With BLYP+D3, we obtain for a two-dimensional crystal of ordered In0.5Ga0.5S (remark: doubtful: it includes the strain energy of another functional's geometry) an E_f of -0.66 eV atom⁻¹.
Calculations on TiPtSi [F-43m] with LDA yield an E_f of -1.00 eV atom⁻¹.
With r2SCAN, we obtain for Li2TaNbO6 [R3] (remark: doubtful: it includes the strain energy of another functional's geometry) an E_f of -2.84 eV atom⁻¹.
With PET-MAD-S 1.6 (machine-learned potential), we obtain for tetragonal ordered Sn0.25Si0.25Ge0.5 [P-4m2] an E_f of 0.06 eV atom⁻¹.
Calculations on trigonal ordered In0.75Ga0.25Te0.25Se0.25S0.5 [P3m1] (superlattice with 2/2 periodicity) with optB86b-vdW (remark: doubtful: it includes the strain energy of another functional's geometry) yield an E_f of -0.48 eV atom⁻¹.
With MACE-MPA-0 (machine-learned potential), we obtain for NiZnSb [F-43m] an E_f of -0.23 eV atom⁻¹.
Calculations on orthorhombic ordered Mg0.5Zn0.5S0.75Te0.25 [Pmm2] with PET-MAD-S 1.6+D3(BJ) (machine-learned potential) yield an E_f of -1.20 eV atom⁻¹.
With PET-OMAD-S (machine-learned potential), we obtain for monoclinic ordered GaP0.5Sb0.25As0.25 [Pm] (superlattice with 2/2 periodicity) an E_f of -0.27 eV atom⁻¹.